Calculated properties

crystal; space group; theory; DOS near E_F (about ±0.4 eV) [states/eV per atom]
VZnCd2; P4/mmm; r²SCAN; 0.683
C₁₄H₁₂N₂Se₄; P1̄, #2; rVV10; 0.110